- conversion of surface-bound cyclo[CCHCHCH(O)CHCH] to cyclo[CCCHCH(O)CHCH] by O adatoms, with OH* as co-product, on Ru(10-15): r2SCAN+rVV10//rev-vdW-DF2 (remark: the same calculation in rev-vdW-DF2 missed its lab check) activation barrier with respect to the separately adsorbed reactants 1.66 eV
- Mo(CH₂CHCH₂)₂ + O → Mo(CH₂CHCH₂) + CH₂CH(CH₂)O reaction with all species adsorbed on Mo(110): optB88-vdW//rev-vdW-DF2 (remark: the same calculation in rev-vdW-DF2 missed its lab check; only an estimate, as no saddle converged) activation barrier with respect to the separately adsorbed reactants 2.60 eV